Calculated properties

At the MACE-MPA-0 (machine-learned potential) level, GeNiSr2 [R3m] shows a softest optical mode frequency at q = 0 (negative if unstable) of 73.54 cm-1.

At the PBEsol level, the point defect Ru_Ni in L10 NiPt (1 in every 16 substituted) shows a density of electronic states g(E) within roughly 0.4 eV on either side of the Fermi level of 1.500 states/eV per atom, a spin polarization around the Fermi energy of -28.56 % and a maximum site-projected spin moment of 0.709 μ_B.

According to r2SCAN+rVV10, Hf4InN [P2/m] (remark: doubtful: the average over energy may be far from the value at the Fermi level itself, and can even change the other way) has a density of electronic states g(E) within roughly 0.4 eV on either side of the Fermi level of 0.543 states/eV per atom.

According to r2SCAN-L, the point defect V_Al^0 (next to 8 Al, 1 Mo and 3 Ta) in Al8CuMoTa [Cm] (33-site supercell, all Δμ = 0 relative to the elemental phases) (remark: doubtful: it includes the strain energy of another functional's geometry) has a formation energy of 2.2 eV.